Simulation summary

hexagonal U2Co3Si (P6_3/mmc), nickel incorporated on the cobalt sublattice, dopant: Ni, 16.7% by DFT (r2SCAN) (remark: doubtful) => net spin moment of the cell 5.123 μB, largest spin moment on one atom 1.325 μB
stannite-type Cu2ZnSnSe4, molybdenum incorporated on the tin sublattice, 1-in-5 replacement by DFT (LDA) => net spin moment of the cell 1.932 μB, largest spin moment on one atom 1.260 μB
scheelite-type BaWO4 (I41/a), Ga substituting for W, 1 in 8 by r²SCAN+rVV10 => net spin moment of the cell 3 μB, largest spin moment on one atom 0.633 μB
Ti2Pd2InSb (Fdd2), neutral Ti interstitial, 24-atom cell by DFT-PBEsol (remark: doubtful: the moment doesn't fit the electron count, so bands are partly filled on this k-mesh) => net spin moment of the cell 3.365 μB, largest spin moment on one atom 1.218 μB
BeBr2 (Ibam), Se substituting for Br, 25% Se by r²SCAN+rVV10 => net spin moment of the cell 1 μB, largest spin moment on one atom 0.500 μB
orthorhombic Cs2Sb (Pnma), neutral cesium vacancy (11-fold site), calculated in a cell of 48 atoms by DFT-PBEsol (remark: doubtful) => net spin moment of the cell 0.457 μB
tetragonal ordered Hf0.25Zr0.75O2 (P-4m2), yttrium incorporated on the zirconium sublattice (site 1 of 2), dopant: Y, 8.33% by DFT-PBEsol (remark: doubtful: the moment doesn't fit the electron count, so bands are partly filled on this k-mesh) => net spin moment of the cell 0.832 μB, largest spin moment on one atom 0.042 μB
RhFeNi2O6 (R3), Pb substituting for Rh, 1 in 4 by r²SCAN-L (remark: doubtful: the moment doesn't fit the electron count, so bands are partly filled on this k-mesh) => net spin moment of the cell 16.56 μB, largest spin moment on one atom 1.866 μB